formula  case  functional  remark  result
the reaction CHCCH(CH)O* → CHCHO* + CHC* on Rh(100)  -  harmonic transition-state theory on RPBE//rev-vdW-DF2  -  200 °C forward rate constant, log10(k/s⁻¹) 7.5; 300 °C forward rate constant, log10(k/s⁻¹) 8.6; 400 °C forward rate constant, log10(k/s⁻¹) 9.4; log10 of the backward rate constant in site⁻¹ s⁻¹ at 300 °C and unit coverages -0.9
the reaction Mo(CH2CHCH2)Cp(CO)2* → Mo(CH2CHCH2)(CO)2* + (Cp)* on Mo(321) precovered with 10.8 NH per nm²  1.67 nm² cell  harmonic transition-state theory on rev-vdW-DF2  this method missed its lab check on clean surfaces' barriers; an adsorbed state may be short-lived; it may split as it lands; the path may rise further; only an estimate, as no saddle converged; may be too fast, as any rise to the separated fragments isn't counted  200 °C forward rate constant, log10(k/s⁻¹) -7.6; 300 °C forward rate constant, log10(k/s⁻¹) -4.1; 400 °C forward rate constant, log10(k/s⁻¹) -1.6
reaction Ti(CH3NCH2)(N(CH3)2)3* → Ti(N(CH3)2)3* + CH3NCH2* on Si/Ti-terminated Ti5Si3(0001)  -  harmonic transition-state theory on r2SCAN+rVV10//rev-vdW-DF2  the same calculation in rev-vdW-DF2 missed its lab check on barriers; run without spin, with rev-vdW-DF2's change with spin added; the program warned about an electronic state; no saddle, as the path falls straight to the products  200 °C forward rate constant, log10(k/s⁻¹) 11.8; 300 °C forward rate constant, log10(k/s⁻¹) 11.9; 400 °C forward rate constant, log10(k/s⁻¹) 12.0; log10 of the backward rate constant in site⁻¹ s⁻¹ at 300 °C and unit coverages -0.9
Ir(hfac)(CO)₂* → Ir(CF₃C(O)CC(CF₃)O)(CO)₂* + H* step on an iridium(211) surface precovered with 7.7 NH per nm²  1.82 nm² cell, hfac: hexafluoroacetylacetonate  harmonic transition-state theory on RPBE//rev-vdW-DF2  an adsorbed state may be short-lived; it may split as it lands; the barrier may be far too high, as the path may not begin at the reactant's lowest pose; may be too fast, as any rise to the separated fragments isn't counted; the reactant is unbound in this method, so this means little  200 °C forward rate constant, log10(k/s⁻¹) -13.2; 300 °C forward rate constant, log10(k/s⁻¹) -8.8; 400 °C forward rate constant, log10(k/s⁻¹) -5.6